Crystal, Symmetry, System, Method, Unit-cell edge length a [Å], b-axis length [Å], Cell length c [Å], Mean dopant-site bond length (CN = 4) [Å], Change in average atomic volume [%]
TaSi3C2Ge2, Pm, "B at the C position (4-fold site), dopant: B, 25%", DFT-PBE, 5.512, 3.155, 7.211, 1.950, 7.102